Computed values

Compound; Space group; Theory; Crystallographic density Dx [g cm⁻³]; Energy relative to the most stable decomposition products [meV per atom]; Atomization energy per atom [eV per atom]; N(EF) [per eV per atom]
Sb5Se5S2; C2/m; r2SCAN+rVV10; 5.47; 87; 3.01; 0.19
AlTi3Mo2N3; P4/mmm; DFT-r2SCAN; 6.43; 192; 6.00; 0.44